formula	system	functional	remark	O 1s BE shift (initial state only) vs. mean O BE of the defect-free film [eV]	initial-state oxygen 1s core-electron binding energy minus that of the same atom without the defect [eV]
amorphous InGaZnO4 (cooled at 270 K/ps)	O atom (bonded to 1 In, 1 Ga and 2 Zn; 3.94 Å from the defect) at interstitial H (charge -1; as a hydroxyl; nearest metals Zn at 2.6 Å, In at 2.7 Å, In at 2.7 Å, In at 2.7 Å and In at 2.9 Å)	r2SCAN	not checked against measurements; a learned potential made the glass; it may ionize in a larger cell; metals trap two of the electrons, and in HSE06 such forms are almost never as stable as charge +1; without the cell's charged background, about 0.2 eV higher per unit of positive charge; with the core hole its sign may differ	0.24	-0.03